Computed values

Calculations on tetragonal Cr₂Mn₃Al (P4/mmm) (biaxially strained by -1.5% in the (001) plane) with MACE-MPA-0 (machine-learned potential) yield an energy relative to the unstrained cell of 4.976 meV/atom and a mean in-plane stress, positive in tension of -4.505 GPa.
Calculations on trigonal ordered Si₀.₅Sn₀.₅ (P3m1) (biaxially strained by +1.2% in the (10-10) plane) with SevenNet-0 (machine-learned potential) yield an energy relative to the unstrained cell of 1.323 meV/atom and a mean in-plane stress, positive in tension of 0.654 GPa.
With r2SCAN meta-GGA, we obtain for CuAu-ordered Ga₀.₅Al₀.₅As (biaxially strained by -0.75% in the (100) plane) an energy relative to the unstrained cell of 1.397 meV/atom and a mean in-plane stress, positive in tension of -1.248 GPa.
With PET-OMAD-S (machine-learned potential), we obtain for Mg5ZnO6 (P-6m2) (+2% biaxial strain in the (11-20) plane) an energy relative to the unstrained cell of 4.766 meV/atom and a mean in-plane stress, positive in tension of 3.454 GPa.